DFT-PBEsol predicts that Mg3SbBi in P3m1, trigonal (+0.8% isotropic strain within the (0001) plane) has a lattice strain Δd/d0 of the (0001) planes of -0.490 %.
DFT-PBE gives TaNbCN in P3m1, trigonal (-2.4% isotropic strain within the (0001) plane) a lattice strain Δd/d0 of the (0001) planes of 2.237 %.
DFT-PBE predicts that Zr3Si3N8 in P-6, hexagonal (+1.6% isotropic strain within the (0001) plane) has a lattice strain Δd/d0 of the (0001) planes of -0.882 %.
DFT-PBE gives CoPtCu in P3m1 (+1.5% biaxial strain in the (0001) plane) a lattice strain Δd/d0 of the (0001) planes of -1.029 %.
DFT-PBEsol gives ScIn3B3 in R3m, rhombohedral (+1.5% isotropic strain within the (0001) plane) a lattice strain Δd/d0 of the (0001) planes of -1.160 %.
PBE+D3(BJ) gives PbSnP2 in R3m, rhombohedral (+1.5% isotropic strain within the (0001) plane) a lattice strain Δd/d0 of the (0001) planes of -0.522 %.
PBE+D3(BJ) predicts that LuNbSe4 in P-6m2, hexagonal (+0.5% isotropic strain within the (0001) plane) has a lattice strain Δd/d0 of the (0001) planes of -0.331 %.
DFT-PBEsol predicts that InAlO3 in R32, rhombohedral (-1.5% isotropic strain within the (0001) plane) has a lattice strain Δd/d0 of the (0001) planes of 1.289 %.